Computed values

Task: estimate the ωB97M-V/SMD//B3LYP-D4 with 12 explicit outer waters plus a DLPNO-CCSD(T) correction found without them result for the aqueous equilibrium [Cd(H2O)7]²⁺ + C3H4N2 ⇌ [Cd(C3H4N2)(H2O)5]²⁺ + 2 H2O (ligand, in any protonation state: imidazole) (remark: the same calculation in ωB97M-V/SMD missed its lab check; the method's mean absolute error on like measurements is 2.3 log units).
Answer: log10 of the complex formation constant at 25 °C 5.5